Calculated properties

Ru on a Co site at the Σ5 (310)[001] symmetric tilt grain boundary of CaF2-type CoSi₂, solute concentration at the boundary of 1 atom/0.89 nm²
functional: PBEsol
remark: not checked against measurements
segregation energy from a substitutional site in bulk CoSi2 (negative if bound) (most stable site): -1.27 eV

α-cristobalite SiO2(101) with 4.9 single silanols per nm², band of the Si-O stretch of OH bonded to Si (mixed with the motion of the slab's own bonds; bend of OH bonded to Si; the higher in wavenumber of 2 such; 2 modes per cell) at the reacting site after the step O-HfBr3* + H2O → O-HfBr2(OH)* + HBr (earlier: HfBr4 binds at O-H and loses Br as HBr), 1.6 nm² cell
functional: r²SCAN+rVV10
remark: the product may have lower forms
mean length of the stretching bonds: 1.628 Å
Cartesian force constant between the bond's two atoms (along the bond): 26.8 eV/Å²
share of the named motion in the band: 59 %

reaction Ru(PF₃)₂* → Ru(PF₃)* + PF₃* on Ru/Si-terminated CsCl-type RuSi(110) precovered with 14.4 Si per nm², supercell area of 0.97 nm²
functional: RPBE//rev-vdW-DF2
remark: the surface itself rearranges; the layer rearranges into a higher form than its reference, and a lower one may exist; the barrier may be too high, as the path starts above the reactants' lowest state
activation barrier from the adsorbed reactant: 1.49 eV

antimony at the coincidence-lattice interface of copper (111) with the nitrogen-terminated (111) face of TiN, solute coverage 1 atom per 0.66 nm², 4:3 coincidence cell, 30° rotation, TiN strained -2.4% and -2.4%
functional: RPBE
remark: the same calculation in r2SCAN missed its lab check; an idealized interface, with no sites tried inside the TiN
Rice-Wang change in the work of separation per solute atom (negative if embrittling) (solute on the Cu fracture surface): -1.59 eV

ZrO₂:Zn (Pca2₁, 3.12% cation-site substitution, 1.56% of O sites vacant for charge balance), ε = 0% (biaxial), (001) film, Zr₃₁ZnO₆₃ SQS supercell, uniform P reversal, spacer and polar layers trading places
functional: r²SCAN
remark: not checked against measurements
switching barrier: 36.0 meV per formula unit
energy of the reversed state relative to the start, with the dopants left in place: 17.8 meV per formula unit
spontaneous polarization (half the charge switched along c): 47.2 μC/cm²

thermal ALD of CoAl on Al/Co-terminated CoAl(110) using Co(acac)3 followed by Al(C₂H₅)₃, doses: 10 Pa for 2 s then 100 Pa for 10 s, with 5 s purges, acac: acetylacetonate
functional: a mean-field microkinetic model on r²SCAN+rVV10//rev-vdW-DF2 (worse than guessing on published processes)
remark: this model missed its lab check; the model has no sink for the precursor's carbon, so any that stays limits growth; the slab's lower magnetic state isn't used; the cycles deposit an excess of the co-reactant's metal, with solid Al2O3 favoured; the co-reactant alone keeps depositing its own metal; not yet steady
net Al growth per cycle (400 °C): 7.8 atoms/nm²
net Co growth per cycle (400 °C): 0.00 atoms/nm²

a Ge dangling bond (backed by two Si and one Ge) near the interface of SiO2 on relaxed Si0.75Ge0.25(001), 1.4 Å into the Si0.75Ge0.25 from interface 1, total charge 0, reaction: Ge• + HF → Ge-F + H
functional: RPBE
remark: one path at one site in one model; the released atom ends up bonded, not free; not checked against measurements
forward barrier: 1.42 eV
reverse barrier: 0.83 eV
reaction energy (final less initial state): 0.60 eV

reaction of HF₂⁻(aq) with the low-k SiOCH model cluster Si(OH)₃-CH₃ that cleaves the Si–C bond, 2 added explicit waters, c(etchant) = 1 mol/L, along the associative path
functional: ωB97M-V/C-PCM//B3LYP-D4
remark: this method missed its lab check
Gibbs energy barrier at 25 °C (largest rise from the reactants or any minimum reached first): 154.9 kJ/mol
log10 of the Eyring rate per bond in s⁻¹ (25 °C, 1 mol/L of etchant): -14.3

Si₀.₅Ge₀.₅(100) with an Si-OH and an Ge-H end to every dimer, on alternate sides of the row, etch step (*GeH)(*Si)2Si(OH) + H2O(g) → (*Si)2Si(OH)2 + *GeH2 (H2O breaking the Si-Ge dimer bond), initial Si coordination: O at 1.66, Si at 2.35, Si at 2.37, Ge at 2.47 Å, lateral cell area 1.22 nm²
functional: r²SCAN+rVV10
remark: one random arrangement of the alloy
Si-O distance at the transition state (a bond that the reaction forms): 1.90 Å
Ge-H distance at the transition state (a bond that the reaction forms): 2.39 Å
O-H distance at the transition state (a bond that the reaction breaks): 0.98 Å
Si-Ge distance at the transition state (a bond that the reaction breaks): 3.08 Å
lower bound on the transition state's imaginary frequency: 160 cm-1

GaAs (F4̄3m), As-site N in the core of the 90° As-core Shockley partial, Burgers vector 1/6⟨112⟩, line along ⟨110⟩, glide plane (111), core structure: glide set, with the double-period reconstruction, one defect per 16.0 Å of line
functional: r²SCAN
distance from N to its nearest atom (in the bulk, charge 0): 2.07 Å
Löwdin charge of N (in the bulk, charge 0): -0.71 e
relaxation volume (in the bulk, charge 0): -29.3 Å³

a-InZnO (In:Zn = 5:1), In atom (bonded to 6 O; 3.72 Å from the defect) at interstitial H (charge -1; as H on metal; nearest metals In at 1.7 Å, In at 1.8 Å, In at 2.7 Å, Zn at 3.4 Å and Zn at 3.6 Å)
functional: r²SCAN
remark: such values missed their lab check, which had only other elements; a learned potential made the glass; usually not the lowest form at this charge
quadrupole coupling C_Q of ¹¹⁵In: -172 MHz
field-gradient asymmetry η: 0.75

the aqueous cleavage of the Sn-O bond of SnF3-OSn(OH)3 (a cluster model of SnO2) by water, 3 further explicit waters, in pure water, hydrolysis
functional: ωB97M-V/C-PCM//B3LYP-D4
remark: this method missed its lab check; includes the metal's uptake of water; the metal may hold too few waters; forms with a further bridge, which can be much lower, were left out
Gibbs energy of the reactant complex relative to the separated reactants (25 °C): -186.7 kJ/mol
Gibbs energy of the transition state relative to the separated reactants (Sn-O breaks, 25 °C): -116.3 kJ/mol
Gibbs energy of the product complex relative to the separated reactants (25 °C): -147.2 kJ/mol